First-principles data

Calculations on the TiN/In2AsP(110) interface with r2SCAN yield an areal energy density of the interface of 1.73 J m-2.

With r2SCAN, we obtain for the NiB/3C-SiC(001) interface an areal energy density of the interface of 1.11 J m-2.